Computed values

* orthorhombic Sr3ScAs3 in Pnma: r²SCAN+rVV10 energy separation between the two highest valence bands 0.00 eV
* Si in C2/m: DFT-r2SCAN energy separation between the two highest valence bands 0.32 eV
* monoclinic Rb3PrAc2Se6 in C2/m: r²SCAN+rVV10 energy separation between the two highest valence bands 0.00 eV
* orthorhombic Cs2AgVSe4 in Fddd: r²SCAN+rVV10 energy separation between the two highest valence bands 0.00 eV
* triclinic C30H48O in P1: r²SCAN+rVV10 energy separation between the two highest valence bands 0.07 eV
* monoclinic Ag2Pb3Br8 in C2/m: r²SCAN+rVV10 energy separation between the two highest valence bands 0.04 eV
* Rb2CdGeBr6 in R-3: r²SCAN+rVV10 energy separation between the two highest valence bands 0.98 eV
* CaAl12O19 in P63/mmc: DFT-r2SCAN energy separation between the two highest valence bands 0.00 eV
* M-niobium pentoxide: DFT-r2SCAN energy separation between the two highest valence bands 0.02 eV
* monoclinic C3H12BiCl3N6S3 in Cc: r²SCAN+rVV10 energy separation between the two highest valence bands 0.00 eV
* monoclinic RbAsSe3 in P2_1: r²SCAN+rVV10 energy separation between the two highest valence bands 0.27 eV
* monoclinic Ba3PdAl10O20 in C2/m: DFT-r2SCAN energy separation between the two highest valence bands 0.37 eV
* orthorhombic Cs3LuAs2 in Ibam: r²SCAN+rVV10 energy separation between the two highest valence bands 0.22 eV
* orthorhombic BaSn3S4 in Cmcm: r²SCAN+rVV10 energy separation between the two highest valence bands 0.41 eV
* rhombohedral Rb3TaPoSe3 in R3m: r²SCAN+rVV10 energy separation between the two highest valence bands 0.00 eV
* Rb4K3LiBr8 in R-3m: r²SCAN+rVV10 energy separation between the two highest valence bands 0.00 eV
* RbTlS2 in I4/mcm: r²SCAN+rVV10 energy separation between the two highest valence bands 0.00 eV
* C8H5N5 in P-1: r²SCAN+rVV10 energy separation between the two highest valence bands 0.13 eV
* monoclinic Sr2PdUO6 in C2/m: DFT-r2SCAN energy separation between the two highest valence bands 0.11 eV
* rhombohedral TlBS2 in R-3m: DFT-r2SCAN energy separation between the two highest valence bands 0.00 eV
* Li2Ca4Si4O13 in P-1: DFT-r2SCAN energy separation between the two highest valence bands 0.00 eV
* rhombohedral BiNb3(PO4)6 in R3: DFT-r2SCAN energy separation between the two highest valence bands 0.65 eV
* monoclinic Cd2P3I in C2/c: DFT-r2SCAN energy separation between the two highest valence bands 0.49 eV
* orthorhombic CaZnOSe in Pnma: DFT-r2SCAN energy separation between the two highest valence bands 0.07 eV
* orthorhombic Ac2Te2S in Cmc2_1: r²SCAN+rVV10 energy separation between the two highest valence bands 0.07 eV
* monoclinic C10H8Cl2HgN2S2 in C2/c: r²SCAN+rVV10 energy separation between the two highest valence bands 0.00 eV
* ZnBeSe2 in R3m: DFT-r2SCAN energy separation between the two highest valence bands 0.00 eV
* monoclinic Cs3Ca2PaSe6 in C2/m: r²SCAN+rVV10 energy separation between the two highest valence bands 0.03 eV
* YAlO3 in Pnma: DFT-r2SCAN energy separation between the two highest valence bands 0.00 eV
* monoclinic ScVO4 (scandium vanadate) in P2_1/c: DFT-r2SCAN energy separation between the two highest valence bands 0.08 eV
* monoclinic Li3AlH6 (lithium aluminum hexahydride) in P2_1/c: DFT-r2SCAN energy separation between the two highest valence bands 0.47 eV
* NaInS2 in R-3m: DFT-r2SCAN energy separation between the two highest valence bands 0.00 eV